Simulation summary

At the r2SCAN+rVV10 level, GaAl₃As₄ (space group P4̄3m) shows a formation energy of -0.56 eV per atom.
According to r2SCAN+U, MgFeP2O7 (space group P-1) has a formation energy of -2.55 eV per atom.
At the DFT (r2SCAN) level, spinel CuCr₂Te₄ shows a formation energy of -0.40 eV per atom.
According to DFT (PBEsol), ZrSnO₄ (space group Cmmm) has a volumetric mass density of 6.07 g/cm³ and a formation energy with respect to competing phases of 46 meV/atom.